{"compound": "TiYSO₆", "space_group": "P312, no. 149", "method": "MACE-MPA-0 (machine-learned potential)", "bulk modulus [GPa]": 143}